Crystal, Symmetry, Case, Theory, Remark, Result
ZnMnHfS4, Imma, "(001) surface, ending in half a plane of Zn over 2 S and, on the other side, ending in half a plane of Zn over Hf2S4", DFT (r2SCAN), -, mean surface energy 0.71 J/m²; mean tensile surface stress averaged over directions 1.2 N/m
YGa6, P4/nbm, "(100) surface, ending in 2 Ga over 2 Ga and, on the other side, ending in YGa2 over 2 Ga", DFT (r2SCAN), -, mean surface energy 0.85 J/m²; mean tensile surface stress averaged over directions 0.1 N/m
La3AlO, Pm-3m, "(111) slab, La3Al-terminated, with O beneath", r2SCAN+rVV10, -, work function 3.1 eV
Mg3Ta2O8, Cmce, "neutral Mg-site vacancy, 8e (0.25, 0.13, 0.25), Mg-rich environment", DFT (r2SCAN), -, defect formation energy 10.1 eV
beta-gallium sesquioxide, C2/m, Ge-vacancy pair (Ge_Ga–V_Ga), hybrid DFT (HSE06), -, transition level above valence band (0/-2) 1.58 eV; transition level below conduction band (0/-2) 2.60 eV
Pd2PtI6, C2/m, -, r2SCAN+rVV10, -, exfoliation energy 17.4 meV/Å²; exfoliation energy 125 meV/atom; layer ionisation energy 5.60 eV
ordered chalcopyrite zinc tin diphosphide, -, "(101) slab, terminated by a half-occupied layer of Zn, with P beneath", DFT (r2SCAN), -, mean surface energy 0.94 J/m²; mean tensile surface stress averaged over directions 0.9 N/m
theta-aluminum(III) oxide, -, Mg-vacancy pair (Mg_Al–V_Al), hybrid DFT (HSE06), Mg_Al–v_Al can rearrange into a lower defect; another spin is within 0.1 eV, net spin moment (charge -1) 3 μB
SrCa2O3, P-3m1, Ni on Ca's site, r2SCAN with HSE06 band edges, -, zero phonon line (hole capture at charge -1) 3.75 eV; relaxation energy (hole capture at charge -1) 1.68 eV; mean phonon energy (hole capture at charge -1) 32 meV; lower bound on the Huang Rhys factor (hole capture at charge -1) 52.1; classical barrier to nonradiative capture (hole capture at charge -1) 0.63 eV; emission peak if radiative (hole capture at charge -1) 2.06 eV
LaMnC, P4/nmm, -, r2SCAN+rVV10, -, energy of formation -0.2 eV per atom
Cs2Ac2ZrSe6, C2/m, "Ac vacancy, in the growth that favours it most", r2SCAN+rVV10 with HSE06 band edges, further charges may be stable, formation energy with Fermi level at valence band top (charge +3) 0.34 eV; formation energy with Fermi level at valence band top (charge +2) 0.97 eV; formation energy with Fermi level at valence band top (charge +1) 1.43 eV; formation energy with Fermi level at valence band top (charge 0) 2.79 eV; formation energy with Fermi level at valence band top (charge -1) 3.49 eV; formation energy with Fermi level at valence band top (charge -2) 5.14 eV
ordered CaIn4.5Ga0.5, P4/mmm, "(001) slab, Ca-terminated, with In beneath", DFT (r2SCAN), -, work function 2.9 eV
CaCu2O4, I41/a, Cu-site vacancy, r2SCAN with HSE06 band edges, further charges may be stable, transition level above valence band (+2/+1) 0.74 eV; transition level below conduction band (+2/+1) 1.53 eV; transition level above valence band (+1/-1) 1.97 eV; transition level below conduction band (+1/-1) 0.30 eV
MoN2, P-6m2, "(0001) surface, ending in N over Mo", DFT (r2SCAN), -, outer atoms move out from slab middle (N) -0.15 Å
Ag3In2(PO4)3, C2/c, "(100) surface, ending in O over O and O, from the bulk band edges", hybrid DFT (HSE06), -, electron affinity 4.4 eV
NiCr2S4, C2/m, "(30-1) surface, ending in 2 S over NiCr2", DFT (r2SCAN), -, moment within spheres of topmost atoms (Cr) 2.58 μB; moment within spheres of topmost atoms (Ni) 1.18 μB